At the HSE06 level, Cd3MnS2Se2 (R-3m) shows a total magnetic moment per atom of 0.62 μB/atom.
At the M06-SX level, Rb2ZnCdAs2 (rubidium zinc cadmium arsenide) (P-4m2, no. 115) (cell parameters taken from Cs2ZnCdAs2) shows a calculated bandgap energy of 0.31 eV.
According to HSE06+BSE, PbZn2O3 (lead zinc oxide) (Immm, no. 71) (at 2.5 GPa) has a binding energy E_b of the lowest-energy direct exciton of 0.318 eV, a lowest dipole-allowed exciton energy of 2.643 eV and a n at 589 nm including e–h interaction of 2.784.
At the SevenNet-0 (machine-learned potential) level, the Ir-Cu-Al compound Ir4CuAl3 (Pmmm, no. 47) shows a compression modulus of 255 GPa.
According to r2SCAN, Pd5Au2Cu (I4/mmm) (+1.5% uniaxial strain along [100]) has a calculated bandgap energy of 0.00 eV.
According to rVV10, TaWSn2S8 (P3m1) has a density of states N(E) averaged over approximately E_F ± 0.4 eV of 0.277 states/eV per atom.
At the EAM (force field) level, the Co-Au-Ni compound Co3AuNi4 (Cm, no. 8) shows a volume of 11.8 Å³ per atom.
According to SevenNet-0 (machine-learned potential), the Rh-Ag-Cu compound Rh6AgCu (C2/m, no. 12) has a wavenumber of the lowest-lying optical phonon at the Brillouin zone centre (negative if imaginary) of 73.05 cm^-1.